When a Mn₅Ta₄Ti(110) slab [P4/mmm, no. 123] (4.3 Å film) is calculated with r²SCAN (remark: doubtful), the net magnetic moment μ is 0.82 μB/atom.
We ran HISS on a FeCrNbTa(110) slab [P4mm, no. 99] (4.3 Å film) and found that its net magnetic moment μ is 0.81 μB/atom.
We ran r²SCAN on a Cu₅Co₂(100) slab [C2/m, no. 12] (4.1 Å film) and found that its net magnetic moment μ is 0.56 μB/atom.
We ran r²SCAN on a MnZrP(010) slab [Pnma, no. 62] (5.4 Å film) and found that its net magnetic moment μ is 1.07 μB/atom.
We ran TM on a copper molybdate-III(100) slab [P1̄, no. 2] (13.9 Å film) (remark: not the ground state) and found that its net magnetic moment μ is 0.16 μB/atom.
When a Mn₄WNb₅(101) slab [P4/mmm, no. 123] (12.0 Å film) is calculated with GGA-PBEsol, the net magnetic moment μ is 0.32 μB/atom.
We ran GGA-PBEsol on Zn₄Ni₁₁CoC₂ [Fmmm, no. 69] and found that its net magnetic moment μ is 0.07 μB/atom.
We ran GGA-PBEsol on Ni4Au [C2/m] (remark: doubtful: it relaxed to a cell whose proportions differ from the given one's by over 8%) and found that its net magnetic moment μ is 0.46 μB/atom.
We ran GGA-PBEsol on HfZrMn3Ge4 [Fmm2] and found that its net magnetic moment μ is 0.55 μB/atom.
When HoPdBi [F-43m] is calculated with PBEsol+SOC, the net magnetic moment μ is 1.20 μB/atom.
When V₂TiSe₆ [C2/m, no. 12] is calculated with rVV10, the net magnetic moment μ is 0.23 μB/atom.
When a PrSF(100) slab [P4/nmm, no. 129] (3.9 Å film) is calculated with GGA-PBEsol, the net magnetic moment μ is 0.67 μB/atom.